Task: estimate the hybrid DFT (HSE06) result for the Ga–Li complex (Ga_Al–Li_Al) in wurtzite AlN (P6₃mc) (charge +1, spin 3/2, about Cs symmetry, nucleus: N with 3 Al at 1.87 Å and 1 Li at 2.01 Å, 3.28 Å from the atom with the most spin).
Answer: principal ¹⁴N hyperfine value (smallest in size) 1.88 MHz, principal ¹⁴N hyperfine value (middle in size) 1.97 MHz, principal ¹⁴N hyperfine value (largest in size) 12.7 MHz and core-polarization part of the isotropic ¹⁴N hyperfine coupling -4.33 MHz